| Compound | Space group | Functional | Remark | Result |
|---|---|---|---|---|
| AlZr4C2P | P-6m2 | DFT-LDA | - | energy of formation -1.0 eV/atom |
| Ga5P3AsSb | R3m | r2SCAN meta-GGA | doubtful | lattice thermal conductivity along the c axis at 300 K 13.65 W/(m K) |